Computed values

Crystal	Space group	System	Functional	Remark	Result	measured
unsupported (-111) nanosheet comprising 6 cationic layers of m-HfO2 (P21/c)	-	clean film with 2 Gd on the Hf sublattice and 1 O vacancy per cell (A = 44 Å²), Gd in the second-outermost cation layer	PBEsol on r2SCAN+rVV10 geometries	the same calculation in r2SCAN+rVV10 missed its lab check	segregation energy relative to the film center (negative if favorable) -0.347 eV per Gd	-
Heusler InCu2Lu	Fm-3m, cubic	r2SCAN-relaxed structure	HSE06 + Boltzmann transport with a constant mean free path	not checked against measurements	orbital magnetoresistance with the field perpendicular to the current (three-axis average, field × mean free path = 100 T nm) 1.7 %; orbital magnetoresistance with the field perpendicular to the current (three-axis average, field × mean free path = 1000 T nm) 50 %; orbital Δρ/ρ (B ∥ I, three-axis average, Bℓ = 100 T nm) 1.1 %; orbital Δρ/ρ (B ∥ I, three-axis average, Bℓ = 1000 T nm) 18 %	-
fluorinated m-ZrO2(-111) with 18.0 F/nm²	-	reaction Zr* + 4 F* + 2 Hacac(g) → Zr vacancy + ZrF2(acac)2(g) + 2 HF(g) at a top Zr atom (originally bonded to already come out onto the surface, 6.4 Å from its site, and has 6 F), 1.33 nm² cell of a rebuilt version of the surface	r2SCAN+rVV10	this method missed its lab check on which materials etch; the surface has many rebuilt forms, and lower ones may exist; the surface is metastable, as it has a lower form	overall reaction energy, normalised to the number of atoms removed 2.10 eV	-
a-InZnO (In:Zn = 1:1)	-	O atom (neighbours In at 1.97 Å (which has 5 O), In at 2.08 Å (6 O), In at 2.12 Å (6 O); 3.8 Å from the defect) at an O vacancy (charge +2; the missing O was bonded to 3 In and 1 Zn; nearest metals In at 2.1 Å, Zn at 2.5 Å, In at 2.6 Å, In at 2.6 Å and In at 3.5 Å)	LAK ΔSCF on r2SCAN geometries	not checked against measurements; a learned potential made the glass; includes a lasting rearrangement of the glass; without the cell's charged background, about 0.2 eV higher per unit of positive charge	E_B(O 1s) − ⟨E_B(O 1s, defect-free film)⟩ -0.29 eV	-
hexagonal Ru	P6_3/mmc, hexagonal	(0001) intrinsic stacking fault of type I1 with an O interstitial	r²SCAN	-	Q_Bader(O), lowest-energy fault site -0.99 e; nearest-neighbour distance of O at the lowest-energy site in the fault 1.92 angstrom; Bader charge on O in the bulk-like region far from the fault -0.98 e; distance between O and its closest neighboring atom, far from the fault 1.875 angstrom; relaxation volume far from the fault 11.1 Å3	-
H at the Σ3 (112)[1-10] symmetric tilt grain boundary in fcc Rh	-	interstitial, 2.83 solute atoms per nm²	r2SCAN + Landauer transport	this method missed its lab check on pure metals' clean boundaries; may not be converged	added area-specific resistance vs. the undoped boundary -0.005 fΩ m²; specific resistance 0.362 fΩ m²; average reflection probability R 45.6 %; area-normalised Landauer conductance, G/A 1.258 ×10¹⁵ S/m²	-
amorphous In-Ga-Zn-O (In:Ga:Zn = 1:1:4)	-	O atom (bonded to 2 In, 1 Ga and 1 Zn; 2.86 Å from the defect) at interstitial H (charge -1; as a hydroxyl; nearest metals Zn at 2.5 Å, In at 2.5 Å, Zn at 2.6 Å, Zn at 2.6 Å and In at 2.7 Å)	r²SCAN	such values missed their lab check; a learned potential made the glass; it may ionize in a larger cell; metals trap two of the electrons, and in HSE06 such forms are almost never as stable as charge +1; includes a lasting rearrangement of the glass	¹⁷O QCC (C_Q) -2.26 MHz; EFG asymmetry parameter η 0.62	-
diamond-cubic Ge	Fd-3m	Cr on Ge's site, net spin 2 μB at charge 0 and 3 μB at charge -1	DD-r2SCAN	may be a broken-symmetry spin state	(-1/0) acceptor level above the valence band 0.39 eV; (-1/0) acceptor level below the conduction band 0.32 eV	Ge (Fd-3m): defect level above the valence band 0.12 eV (for Cr, 300 K, acceptor)